We ran HSE06-D3(BJ)//r2SCAN+rVV10 with a ωB97M-V cluster correction on the reaction SnH3* + H* → SnH2* + H2(g) (elimination from an adsorbed fragment; the group's H leaves with the other site's H) at the two atoms of one dimer (Ge-SnH3 and Ge-H) on otherwise H-terminated Ge(001)-(2×1) (2.56 nm² cell) (remark: not checked against measurements) and found that its activation barrier is 1.80 eV.
We ran rev-vdW-DF2//r2SCAN+rVV10 on the reaction NMe2* + H* → HNMe2 (ligand's removal by adsorbed hydrogen; following HNMe2 → NMe2* + H*) on clean W(110) (1.13 nm² cell) (remark: not checked against measurements) and found that its activation barrier is 1.57 eV and its overall reaction barrier, maximum energy rise from any state to a subsequent state, including product desorption is 2.15 eV.
When the reaction O-Zr(NEtMe)3* + H2O + H2O → O-Zr(NEtMe)2(OH)* + HNEtMe + H2O (co-reactant's ligand exchange; following O-H* + Zr(NEtMe)4 → O-Zr(NEtMe)3* + HNEtMe; the grafted Zr is bonded to one O and one OH of the surface) on α-cristobalite SiO2(101) with 4.9 single silanols per nm² (1.63 nm² cell) is calculated with r2SCAN+rVV10 (remark: this method missed its lab check on barriers; a barrierless path may exist; other bonds change too), the activation energy from the adsorbed state is 0.36 eV, the energy of the activated complex with the isolated reactants taken as zero is -1.01 eV, the reverse energy barrier from the product state before desorption is 1.11 eV and the effective barrier with desorption included (largest climb from any state to a later one along the reaction path) is 0.53 eV.
We ran HSE06-D3(BJ)//r2SCAN+rVV10 with a CCSD(T) cluster correction on the etch step (*Si)(*SiH)2Si• + CH2F2(g) → (*Si)(*SiH)2SiF + CH2F(g) (the dangling bond taking F from CH2F2) on Si(110) surface with each topmost Si atom bonded to one H atom (1.25 nm² cell) (remark: this method missed its lab check on barriers; semilocal DFT tends to lower or remove radicals' barriers) and found that its activation energy from the adsorbed state is 1.39 eV, its transition-state energy minus the sum of the isolated reactant energies is 1.26 eV, its backward activation energy E_a,b (adsorbed products as reference) is 1.97 eV and its effective barrier (largest energy rise from an earlier to a later state along the pathway, including desorption) is 1.39 eV.
We ran PBE0-D3(BJ) on r2SCAN+rVV10 geometries on the reaction Sn-O + NH3 → Sn-NH2 + H-O of one molecule with one Sn-O bond in a-ZnSnO3 (at one 1.96 Å bond picked for a low transition state, with the attacked Sn bonded to 5 O, and the leaving O to 1 Sn and 2 Zn at angles of 110° and 112° to the bond) (remark: barely checked against measurements; a learned potential made the glass; other bonds change too; probably about 0.2 eV too low, to judge by coupled cluster on molecules; the search is unsure in glasses with a metal; the attacked bond doesn't fully break; a higher saddle may lie on the way) and found that its activation energy relative to the molecule's lowest-energy state next to the bond is 0.50 eV.
When the ligand transfer F* + TiBr4 → Br* + TiFBr3, which hands Br to a top Zr atom (originally bonded to 6 F) on β-ZrF4(100) (1.54 nm² cell) is calculated with ωB97M-V//r2SCAN+rVV10 (remark: r2SCAN+rVV10 missed its lab check on barriers; a higher saddle may lie on the way; the saddle may be that of another motion), the activation energy from the adsorbed state is 0.17 eV, the relative energy of the transition state, with the separated reactants as zero is -0.72 eV and the transition-state energy relative to the adsorbed products is 0.11 eV.
When the reaction AsH3(g) + Cl* → AsH2* + HCl(g) (exchange with a surface group; the two bonds swap partners) at a surface Sn atom next to Ge on Cl-terminated Ge(001)-(2×1) (2.56 nm² cell) is calculated with HSE06-D3(BJ)//r2SCAN+rVV10 (remark: not checked against measurements), the activation energy from the adsorbed state is 0.71 eV, the ΔE‡ measured from the infinitely separated reactants is 0.43 eV, the energy barrier of the reverse surface reaction, from adsorbed products is 0.74 eV and the overall reaction barrier, maximum energy rise from any state to a subsequent state, including product desorption is 0.71 eV.
When the reaction Al(CH3)3(g) + NH2* → NH(Al(CH3)2)* + CH4(g) (exchange with a surface group; the two bonds swap partners) at a surface Al atom on otherwise uncovered (10-10) surface of AlN (a neighbouring N bears H, 1.23 nm² cell) is calculated with HSE06-D3(BJ)//r2SCAN+rVV10 (remark: not checked against measurements), the activation energy from the adsorbed state is 1.76 eV, the ΔE‡ measured from the infinitely separated reactants is -0.79 eV and the energy barrier of the reverse surface reaction, from adsorbed products is 2.28 eV.
We ran PBE0-D3(BJ) on r2SCAN+rVV10 geometries on the reaction Se-Se + CH3OH → Se-OCH3 + H-Se of one molecule with one Se-Se bond in a-GeSe2 (at one 2.38 Å bond picked for a low transition state, with the attacked Se bonded to 1 Ge and 1 Se, and the leaving Se to 1 Ge and 1 Se at an angle of 96° to the bond) (remark: barely checked against measurements; a learned potential made the glass; probably about 0.2 eV too low, to judge by coupled cluster on molecules; a higher saddle may lie on the way) and found that its activation energy relative to the molecule's lowest-energy state next to the bond is 2.15 eV.
We ran r2SCAN on r2SCAN+rVV10 geometries on the reaction Si-H + HBr → Si-Br + H2 of one molecule with one Si-H bond in hydrogenated amorphous silicon, with 10% H (modelled as H12Si108) (at one 1.49 Å bond picked for a low transition state, with the attacked Si bonded to H at 1.49, Si at 2.32, Si at 2.32 and Si at 2.35 Å, and the leaving H to 1 Si) (remark: barely checked against measurements; a learned potential made the glass; other bonds change too; probably about 0.2 eV too low, to judge by coupled cluster on molecules; the highest of 3 saddles; a higher saddle may lie on the way) and found that its activation energy relative to the molecule's lowest-energy state next to the bond is 0.19 eV.
When the reaction O-H* + GeH4 → O-GeH3* + H2 (first ligand exchange) on hydroxylated α-Al2O3(0001), with 15.3 bridging OH per nm² (1.37 nm² cell) is calculated with rev-vdW-DF2//r2SCAN+rVV10 (remark: r2SCAN+rVV10 missed its lab check on barriers), the activation energy from the adsorbed state is 2.00 eV, the energy of the activated complex with the isolated reactants taken as zero is 1.75 eV, the reverse energy barrier from the product state before desorption is 1.77 eV and the effective barrier with desorption included (largest climb from any state to a later one along the reaction path) is 2.00 eV.
We ran PBE0-D3(BJ) on r2SCAN+rVV10 geometries on the reaction Si-N + HCl → Si-Cl + H-N of one molecule with one Si-N bond in a-Si4O5N2 (at one 1.62 Å bond picked for a low transition state, with the attacked Si bonded to 4 N, and the leaving N to 2 Si at an angle of 142° to the bond) (remark: barely checked against measurements; a learned potential made the glass; probably about 0.2 eV too low, to judge by coupled cluster on molecules; next to no barrier is left with zero-point energy; the attacked bond doesn't fully break) and found that its activation energy relative to the molecule's lowest-energy state next to the bond is 0.06 eV.